DFT results

According to GW (G₀W₀@PBE), AgCuO (Cmme) (remark: doubtful: the step to a band edge, which was taken from another method's bands, may not hold here) has a calculated band gap of 0.83 eV.